Simulation summary

Calculations on a substitutional Nb impurity at the Mo site (Nb_{Mo}) in orthorhombic WMoO₆ (No. 38) (growth conditions giving the lowest defect formation energy) with r²SCAN with HSE06 band edges yield an E_f(q = +2, E_F = E_VBM) of -0.54 eV and an E_f(q = -1, E_F = E_VBM) of 2.66 eV. With r²SCAN with HSE06 band edges, we obtain for a substitutional Mo impurity at the W site (Mo_{W}) in cubic tungsten dinitride (No. 227) (reservoirs: phases into which the host would decompose) an E_f(q = 0, E_F = E_VBM) of 0.51 eV. With r²SCAN with HSE06 band edges, we obtain for a substitutional Si impurity at the vanadium site (Si_{V}) in monoclinic gallium vanadate (No. 12) (growth conditions giving the lowest defect formation energy) an E_f(q = 0, E_F = E_VBM) of 2.86 eV and an E_f(q = -1, E_F = E_VBM) of 4.17 eV. Calculations on a substitutional Li impurity at the Hg site (Li_{Hg}) in orthorhombic Mg₃HgO₄ (No. 65) (reservoirs: phases into which the host would decompose) with r²SCAN with HSE06 band edges (remark: further charges may be stable; Its formation energy is below zero at every Fermi level, so either the crystal takes up this defect in bulk, or a competing phase that would limit it isn't listed) yield an E_f(q = 0, E_F = E_VBM) of -0.24 eV and an E_f(q = -1, E_F = E_VBM) of 0.44 eV. Calculations on a substitutional Cr impurity at the Ta site (Cr_{Ta}) in wolframite indium tantalate (No. 13) (growth conditions giving the lowest defect formation energy) with r²SCAN with HSE06 band edges (remark: further charges may be stable) yield an E_f(q = +1, E_F = E_VBM) of -0.49 eV and an E_f(q = 0, E_F = E_VBM) of 1.45 eV. Calculations on a substitutional La impurity at the Ba site (La_{Ba}) in monoclinic barium orthogermanate (No. 14) (Wyckoff 4e, fractional coordinates (0.04, -0.0, 0.3), defect formation energy minimized over allowed chemical potentials) with r²SCAN with HSE06 band edges yield an E_f(q = +1, E_F = E_VBM) of -3.26 eV and an E_f(q = -1, E_F = E_VBM) of 5.63 eV. Calculations on Cl on O's site in TiNb3O6 (R-3) (site 18f at 0.08 0.24 0.17, in the growth that favours it most) with r²SCAN with HSE06 band edges yield an E_f(q = +1, E_F = E_VBM) of 0.61 eV and an E_f(q = 0, E_F = E_VBM) of 1.90 eV. Calculations on a Si antisite on the In site (Si_{In}) in monoclinic indium disilicate (No. 12) (growth conditions giving the lowest defect formation energy) with r²SCAN with HSE06 band edges (remark: further charges may be stable) yield an E_f(q = +1, E_F = E_VBM) of -0.76 eV.